Q: What does PBEsol give for randomly placed W atoms on Al sites in NiAl in Pm-3m (2.8 per 100 lattice sites, or 6% of the Al sites)?
A: The shortest distance from W to the nearest W is 2.50 Å, the shortest distance from W to the nearest Al is 2.84 Å, the shortest distance from W to the nearest Ni is 2.40 Å, the shortest distance from Al to the nearest Al is 2.80 Å, the shortest distance from Al to the nearest Ni is 2.38 Å and the shortest distance from Ni to the nearest Ni is 2.74 Å.